Within band alignment (HSE06, as a correction to r²SCAN+rVV10), the (310) face of CuCdAlTe$_{3}$ [C222$_{1}$] (against: InP) is found to have a barrier for electrons from InP by HSE06 at the most stable face of 0.64 eV, a barrier for holes from InP by HSE06 at the most stable face of -0.15 eV and a limiting barrier from InP by HSE06 of -0.15 eV.